Calculated properties

| Compound | Symmetry | Case | Method | Result |
|---|---|---|---|---|
| tetragonal K2CdGeSe4 | I-42m | - | HSE06 | average volume per atom 28.4 Å³ per atom |
| trigonal Hf3IrAu2Al3 | P31m | neutral Hf antisite on the Au site, calculated in a cell of 27 atoms | HSE06 | DOS near E_F (about ±0.4 eV) 0.401 states/eV per atom |